Q: What does r2SCAN with HSE06 band edges give for Ti on Mg's site in MgZn3Se4 (P-43m) (an ordered alloy) (remark: such peaks were too low in GaN; this method missed its lab check on levels)?
A: The emission maximum assuming radiative hole capture by a center of charge 0 is 1.33 eV.

Q: What does r2SCAN with HSE06 band edges give for a Bi-for-Zn substitution (Bi_Zn) in zinc-blende ZnS (remark: such peaks were too low in GaN)?
A: The emission maximum assuming radiative hole capture by a center of charge 0 is 1.80 eV.